Calculations on Pd substituting for Zr in ordered Hf0.5Zr0.5O2 (P21, No. 4) (ordered alloy) with G0W0 from r2SCAN + r2SCAN relaxation energies (remark: less sure for a partly filled d or f shell; the carriers may be the host's own; a charge may not be stable; the host's gap may be too narrow; not converged with the cell's size; not checked against measurements) yield a charge-state transition level (3+/2+) referenced to the VBM of 0.08 eV.
Calculations on Mg substituting for Hf in o-HfO2 (Pca21, No. 29) (spin magnetic moments of 1 and 0 μB in charge states +1 and 0, respectively, metastable in charge state 0) with HISS (remark: the same atoms are lower as another defect; this method missed its lab check) yield a charge-state transition level (1+/0) referenced to the VBM of 1.47 eV and a charge-state transition level (1+/0) under the CBM of 5.50 eV.
Calculations on Rh on Si's site in ZrSiO4 (I41/amd) with DD-RSH-CAM (remark: less sure for a partly filled d or f shell) yield a charge-state transition level (2−/3−) referenced to the VBM of 6.47 eV and a charge-state transition level (2−/3−) under the CBM of 1.53 eV.
Calculations on Pd substituting for Ga in GaAs (total magnetization (μB): 3 for q = 0, 2 for q = -1) with DFT-HSE06 (remark: the spin is unsure) yield a charge-state transition level (0/1−) referenced to the VBM of 0.54 eV and a charge-state transition level (0/1−) under the CBM of 0.81 eV.
With DD-r2SCAN, we obtain for the Se-Bi pair (Se(Si)–Bi(Si)) in Si (total magnetization (μB): 0 for q = +1, 1 for q = 0) (remark: it has rearranged away from the named sites) a charge-state transition level (1+/0) referenced to the VBM of 0.93 eV and a charge-state transition level (1+/0) under the CBM of 0.22 eV.
Calculations on Al on Zn's site next to a vacancy of Zn in zinc-blende ZnSe (F-43m) (in its lowest form at each charge) with DD-r2SCAN (remark: not checked against measurements) yield a charge-state transition level (0/1−) referenced to the VBM of 0.53 eV, a pressure dependence of the (0/-1) level above E_V, d(E_T − E_V)/dP of -23 meV/GPa and a pressure dependence of the (0/-1) level depth below E_C, d(E_C − E_T)/dP of 93 meV/GPa.
With r2SCAN+rVV10 with spin–orbit coupling, we obtain for C adatom on free-standing monolayer 2H-MoS2 (remark: at one charge the adatom has sunk in, nearly as a split interstitial; the same atoms are lower as another defect; such values missed their lab check) a charge-state transition level (1+/0) referenced to the VBM of 0.54 eV, a charge-state transition level (1+/0) under the CBM of 1.19 eV and an ε(+1/0) − E_vac of -5.58 eV.
With G0W0 from r2SCAN + r2SCAN+rVV10 relaxation energies, we obtain for Pd substituting for Ge in cristobalite-like GeSe2 (I-42d, No. 122) (remark: less sure for a partly filled d or f shell; not converged with the cell's size; not checked against measurements) a charge-state transition level (1+/0) referenced to the VBM of 0.36 eV, a charge-state transition level (0/1−) referenced to the VBM of 0.99 eV and a charge-state transition level (1−/2−) referenced to the VBM of 1.82 eV.
Calculations on CH occupying one Se site in an unsupported 1T-phase SnSe2 monolayer with r2SCAN+rVV10 with spin–orbit coupling (remark: one charge is never the lowest in HSE06 (negative U); such values missed their lab check) yield a charge-state transition level (1+/0) referenced to the VBM of 0.47 eV, a charge-state transition level (1+/0) under the CBM of 0.60 eV, an ε(+1/0) − E_vac of -5.82 eV, a charge-state transition level (0/1−) referenced to the VBM of 0.37 eV, a charge-state transition level (0/1−) under the CBM of 0.71 eV and an ε(0/-1) − E_vac of -5.92 eV.
Calculations on B on Ge's site next to a vacancy of Ge in zinc-blende SiGe (F-43m) (an ordered alloy, net spin 0 μB at charge -1 and 1 μB at charge -2, in a metastable form at charge -1) with DD-r2SCAN (remark: the same atoms are lower as another defect; the spin is unsure; the pair isn't bound at some charges) yield a charge-state transition level (1−/2−) referenced to the VBM of 0.59 eV and a charge-state transition level (1−/2−) under the CBM of 0.51 eV.
Calculations on Sb substituting for Ga in β-Ga2O3 (6-fold O-coordinated Ga site, mean distance 2.00 Å, total magnetic moment 1 μB for q = +1 and 0 μB for q = 0) with DD-r2SCAN (remark: one charge is never the lowest (negative U)) yield a charge-state transition level (1+/0) referenced to the VBM of 4.08 eV and a charge-state transition level (1+/0) under the CBM of 1.46 eV.
With DD-RSH-CAM, we obtain for interstitial Mn in cubic Y2O3 (Ia-3) (remark: a lower state may be missing; less sure for a partly filled d or f shell; the host's gap may be too wide; this method missed its lab check) a charge-state transition level (1+/0) referenced to the VBM of 6.20 eV and a charge-state transition level (1+/0) under the CBM of 0.88 eV.
With DD-r2SCAN, we obtain for Si on Al's site next to interstitial H in α-Al2O3 (R-3c) (net spin 0 μB at charge 0 and 1 μB at charge -1) a charge-state transition level (0/1−) referenced to the VBM of 7.48 eV and a charge-state transition level (0/1−) under the CBM of 2.67 eV.
Calculations on interstitial Fe in 1T-HfS2 (P-3m1) with r2SCAN+rVV10 with HSE06 band edges (remark: a lower state may be missing; less sure for a partly filled d or f shell) yield a charge-state transition level (2+/1+) referenced to the VBM of 1.13 eV, a charge-state transition level (2+/1+) under the CBM of 0.73 eV, a charge-state transition level (1+/0) referenced to the VBM of 1.38 eV and a charge-state transition level (1+/0) under the CBM of 0.48 eV.
Calculations on I substituting for Se in monoclinic As2Se3 (P21/c, No. 14) (4e site, 2-fold As coordination, ⟨d⟩ = 2.43 Å) with DFT-HSE06 (remark: a charge may not be stable; this method missed its lab check) yield a charge-state transition level (1+/0) referenced to the VBM of 1.16 eV, a charge-state transition level (1+/0) under the CBM of 0.87 eV, a charge-state transition level (0/1−) referenced to the VBM of 1.71 eV and a charge-state transition level (0/1−) under the CBM of 0.32 eV.
Calculations on the H-H pair (H(i)–H(i)) in β-Si3N4 (total magnetization (μB): 0 for q = +2, 1 for q = +1) with DFT-HSE06 (remark: one charge is never the lowest (negative U); the pair isn't bound at some charges) yield a charge-state transition level (2+/1+) referenced to the VBM of 3.84 eV and a charge-state transition level (2+/1+) under the CBM of 1.93 eV.